First-principles data

amorphous In-Ga-Zn oxide (In:Ga:Zn = 1:4:1), O atom (neighbours Ga at 1.87 Å (which has 4 O), Ga at 1.87 Å (4 O), Ga at 1.88 Å (5 O); 3.82 Å from the defect) at an O vacancy holding one H (charge +1; as H on metal; the missing O was bonded to 1 In and 2 Ga; nearest metals Ga at 2.0 Å, In at 2.1 Å, Ga at 2.2 Å, Ga at 3.1 Å and In at 3.6 Å) by HSE06 ΔSCF on r2SCAN geometries (remark: not checked against measurements; a learned potential made the glass; without the cell's charged background, about 0.2 eV higher per unit of positive charge) -> core-level O 1s binding-energy shift (relative to its element's mean in the defect-free film) 0.50 eV
amorphous oxide with a metal composition of In:Ga:Zn = 1:3:2, O atom (bonded to 1 In, 1 Ga and 1 Zn; 3.41 Å from the defect) at interstitial H (charge +1; as a hydroxyl; nearest metals Ga at 2.5 Å, Ga at 2.5 Å, Ga at 3.3 Å, Zn at 3.4 Å and Ga at 3.5 Å) by LAK on r2SCAN geometries (remark: such values missed their lab check; a learned potential made the glass) -> quadrupole coupling C_Q of ¹⁷O 4.77 MHz
hafnium diboride [P6/mmm], Alᵢ migration by RPBE on r2SCAN geometries (remark: not checked against measurements; may not be converged with the cell's size) -> solution energy at the highest saddle (against bulk Al) 13.16 eV
diamond-cubic germanium [Fd-3m], Cd on a lattice site, at the measured lattice, charge 0, spin 1, about C3v symmetry, nucleus: Ge with 3 Ge at 2.43 Å and 1 Cd at 2.51 Å, 4.17 Å from the atom with the most spin by DD-PBE0 on HSE06 geometries (remark: probably depends on the cell's size; sensitive to the k-mesh; rough, as it's sensitive to the k-mesh; the isotropic part lacks core polarization) -> isotropic ⁷³Ge hyperfine coupling a 2.66 MHz, axial ⁷³Ge hyperfine coupling b (A∥ = a + 2b) 0.18 MHz
F absorbed interstitially below the stepped Ir(211) surface, 1.4 F atoms/nm², most stable site up to 2.15 Å deep by rev-vdW-DF2 (remark: a host atom moved far off its site; metastable, as a structure with a displaced host atom lies lower) -> vibrational frequency of F in the fixed host (lowest of three modes) 208 cm⁻¹, vibrational frequency of F in the fixed host (middle of three modes) 215 cm⁻¹, vibrational frequency of F in the fixed host (highest of three modes) 279 cm⁻¹
anatase TiO2 [I41/amd], vacancy of Ti, net spin 1 μB at charge -3 and 0 μB at charge -4 by HISS (remark: one charge is never the lowest (negative U); this method missed its lab check) -> transition level above valence band (-3/-4) 1.79 eV, transition level below conduction band (-3/-4) 2.67 eV
amorphous HfO2 on amorphous InGaZn4O7, interstitial H (charge +1; 1.8 Å into the amorphous HfO2 from the interface; nearest its centre are H at 0.0 Å, O at 1.0 Å and O at 1.7 Å) in a stack by PBEsol on HSE06 geometries (remark: atoms' shifts narrowly missed their lab check; one small model of the interface) -> initial-state Hf 4f binding-energy shift caused by the defect (one atom 2.6 Å from the defect's centre, the higher in value of 2 sorts there) 0.50 eV, initial-state O 1s binding-energy shift caused by the defect (mean over 2 atoms 2.7 Å from the defect's centre) 0.15 eV, initial-state Hf 4f binding-energy shift caused by the defect (one atom 2.7 Å from the defect's centre) 0.21 eV, initial-state Hf 4f binding-energy shift caused by the defect (one atom 2.8 Å from the defect's centre) 0.06 eV, initial-state O 1s binding-energy shift caused by the defect (mean over 2 atoms 3.1 Å from the defect's centre) 0.19 eV, initial-state Zn 2p binding-energy shift caused by the defect (one atom 3.1 Å from the defect's centre) 0.14 eV
Si(111):H with one H per top Si, etch step (*Si)SiBr3 + Br(g) → *Si• + SiBr4(g) (Br• breaking the last Si-Si back bond; once the site has reacted with 2 HBr), 1.15 nm² cell by HSE06-D3(BJ)//r2SCAN+rVV10 (remark: not checked against measurements; the path was followed in a higher electronic state; without the halogen atom's spin-orbit coupling) -> reaction energy (from the separated reactants to the adsorbed products, before desorption) -2.38 eV
Ru(0001) surface with a 1/4 ML p(2×2) oxygen adlayer in hcp hollow sites, C atom (bonded to 2 H and 2 C; one of 2 alike) of intact adsorbed BuOH, coverage 0.99 per nm² by PBEsol ΔSCF on r2SCAN+rVV10 geometries (remark: not checked against measurements; the hole is probably overscreened in this small cell) -> core-level C 1s binding-energy shift (relative to C bonded to 2 H and 2 C in gaseous BuOH, a mean over 2 such atoms, after adding the adsorbate-free surface's work function) -0.64 eV
θ-aluminum(III) oxide [C2/m], H interstitial, net spin 0 μB at charge +1 and 1 μB at charge 0 by HSE06 hybrid DFT (remark: one charge is never the lowest (negative U); such energies were too low in their lab check) -> vertical photoionization energy (electron release from charge 0) 5.34 eV, vertical emission energy if radiative (hole capture at charge 0) 1.24 eV
β-Si₃N₄(0001) terminated with 6.0 NH₂ and 6.0 NH groups per nm², reaction N-SiH2Cl* + NH3 + NH3 → N-SiH2(NH2)* + NH3·HCl (co-reactant's ligand exchange; following N-H* + SiH2Cl2 → N-SiH2Cl* + HCl; the grafted Si is bonded to one NH of the surface), 1.50 nm² cell by ωB97M-V//r2SCAN+rVV10 with a CCSD(T) cluster correction (remark: r2SCAN+rVV10 missed its lab check on barriers) -> activation barrier (largest rise from a minimum to a saddle) 0.43 eV, transition-state energy (relative to the separated reactants) -0.18 eV, reverse barrier (largest rise from a minimum to a saddle) 0.23 eV
bare Cu2O(111), Si atom (bonded to N and 3 C) of intact adsorbed SiMe3(NMe2), coverage 0.81 per nm² by HSE06 ΔSCF on r2SCAN+rVV10 geometries (remark: its lab check passed, but had no case like this; another termination may be more stable; the surface is metastable, as it has a lower form) -> core-level Si 2p3/2 binding energy (from the vacuum level of the adsorbate-free surface, calibrated to one measured line) 106.36 eV
amorphous Al2O3 on amorphous InGaZnO4, Ga atom (bonded to 5 O at 1.91 to 2.01 Å; 3.7 Å from the defect's centre; 0.6 Å into the amorphous InGaZnO4 from the interface) at a Ga vacancy with added 2 H (charge -1; 2.3 Å into the amorphous InGaZnO4 from the interface) in a stack by HSE06 ΔSCF (remark: atoms' shifts narrowly missed their lab check; one small model of the interface; includes a wider rearrangement of the stack; an unsure alignment; the passivant doesn't stay bonded at the defect) -> core-level Ga 2p binding-energy shift (relative to the same atom without the defect) -0.87 eV
polar Pca2_1 ZrO₂(001) slab between the (110) faces of two molybdenum electrodes shorted together, 8 cation planes thick, bcc Mo strained to fit the film, abrupt single-domain model, polarization counted from cubic fluorite, with 1/2 O removed and 1/2 N added for each outermost cation at its top interface, at the bottom electrode by TASK on r2SCAN+rVV10 geometries (remark: the same calculation in r2SCAN+rVV10 missed its lab check; includes any change in the interface's bonding) -> change in the electron barrier on polarization switching (pointing away from the electrode minus toward it) -0.05 eV
one HF molecule on free-standing graphene with a trivacancy, dissociated and chemisorbed by r2SCAN+rVV10 (remark: bonds of the sheet break open; one such state, which may not be the lowest) -> largest displacement of an atom of the sheet 0.52 Å, net spin moment 2 μB
SrO-terminated tetragonal SrTiO₃ (001), originally clean, after adsorbing 0.8 HF per square nanometre, 1.21 nm² cell by HSE06//r2SCAN+rVV10 -> highest occupied level of the slab's upper half (relative to vacuum) -5.31 eV, lowest unoccupied level of the slab's upper half (relative to vacuum) -1.67 eV
luzonite Ga3AlAs4 [P-43m], K on Ga's site, an ordered alloy by r2SCAN meta-GGA (remark: the spin is unsure) -> unpaired electrons (charge 0) 2, unpaired electrons (charge -1) 1, unpaired electrons (charge -2) 0.0, local moment on the K atom (charge 0, in its PAW sphere) 0.08 μB, local moment on the K atom (charge -1, in its PAW sphere) 0.02 μB
vacuum-separated Hf₀.₅Zr₀.₅O₂ (101) slab containing 6 cation planes and constructed from the tetragonal structure (space group P42/nmc), indexed on a 3.6 × 3.6 × 5.2 Å cell, Hf and Zr in alternate planes, 1×2 cell, bare, doped with 2 La for Hf and 1 O vacancy per 90 Å² cell, dopants in the second cation layer at the face with the lower vacuum level before doping by r2SCAN on r2SCAN+rVV10 geometries (remark: not checked against measurements) -> solution energy (taking up hexagonal La2O3 and giving off monoclinic HfO2) -0.476 eV per La, change on doping in the vacuum-level step (face with the higher vacuum level before doping minus face with the lower vacuum level before doping) 0.85 eV
amorphous oxide with a metal composition of In:Ga:Zn = 2:1:2, Zn atom (neighbours O at 1.90, 1.96, 2.03 and 2.08 Å; nearest metal Zn at 2.68 Å; 3.79 Å from the defect) at interstitial H (charge +1; as a hydroxyl; nearest metals Zn at 2.4 Å, Zn at 2.5 Å, Zn at 2.5 Å, In at 2.6 Å and In at 3.0 Å) by HSE06 on r2SCAN geometries (remark: such values missed their lab check; a learned potential made the glass; includes a lasting rearrangement of the glass) -> quadrupole coupling C_Q of ⁶⁷Zn 18.0 MHz, field-gradient asymmetry η 0.87
gaseous SiHMe(OEt)2, name: diethoxy(methyl)silane (DEMS) by G0W0@ωB97X-D3(BJ)//ωB97X-D3(BJ) -> binding energy of occupied level 7 (counted from the highest, with levels of like energy grouped) 14.2 eV, binding energy of occupied level 8 (counted from the highest, with levels of like energy grouped) 14.5 eV, binding energy of occupied level 9 (counted from the highest, with levels of like energy grouped) 14.6 eV, binding energy of occupied level 10 (counted from the highest, with levels of like energy grouped) 14.9 eV, binding energy of occupied level 11 (counted from the highest, with levels of like energy grouped) 16.0 eV, binding energy of occupied level 12 (counted from the highest, with levels of like energy grouped) 16.4 eV
bare β-Ga₂O₃ (010) surface, C atom (in CH3; bonded to 3 H, and to Ga of the surface) of reacted AlMe3 (split into C2H6Al (on Ga and O) and CH3 (on Ga)), coverage 0.73 per nm² by r2SCAN+rVV10 (remark: the surface is metastable, as it has a lower form; other products may be lower) -> bond length C-H 1.09 Å, bond length C-Ga (to the surface) 1.95 Å, height above the adsorbate-free surface's top heavy atom 1.8 Å
monoclinic HfO2(001) on amorphous SiO2, O atom (bonded to 4 Hf at 2.08 to 2.29 Å; 2.5 Å from the defect's centre; 2.5 Å into the monoclinic HfO2 from the interface) at an O vacancy (charge 0; 3.4 Å into the monoclinic HfO2 from the interface) in a stack by HSE06 ΔSCF (remark: atoms' shifts narrowly missed their lab check; one small model of the interface) -> core-level O 1s binding-energy shift (relative to the same atom without the defect) 0.06 eV
copper [Fm-3m], step kink (step edge ∥ [1-10]) on the (110) surface, unreconstructed, from the vicinal (15 17 -3) surface with kinks 7.6 Å apart and terraces 9.5 Å wide by DFT (PBEsol) (remark: the same calculation in r2SCAN+rVV10 missed its lab check; not converged with the slab's thickness or the k-mesh) -> mean distance between thermal kinks (estimated at 25 °C for independent kinks) 100 nm
amorphous In-Ga-Zn oxide (In:Ga:Zn = 1:3:6), O atom (bonded to 2 Ga and 1 Zn; 2.72 Å from the defect) at interstitial H (charge -1; as a hydroxyl; nearest metals Zn at 2.4 Å, Ga at 2.4 Å, Ga at 2.6 Å, Ga at 2.8 Å and Zn at 3.1 Å) by LAK on r2SCAN geometries (remark: such values missed their lab check; a learned potential made the glass; metals trap two of the electrons, and in HSE06 such forms are almost never as stable as charge +1) -> quadrupole coupling C_Q of ¹⁷O 4.64 MHz